Simulation summary

At the DFT (PBEsol) level, AuAlS2 (I4/mcm) shows a volume of 18.7 Å³ per atom.

According to HSE06 hybrid DFT, ZrTi (I4/mmm, tetragonal) has a volume of 20.1 Å³ per atom.

According to r2SCAN meta-GGA, ScIn5N6 (P3m1) has a volume of 15.4 Å³ per atom.

According to r2SCAN meta-GGA, Zn3SeC3 (P-6m2) has a volume of 13.0 Å³ per atom.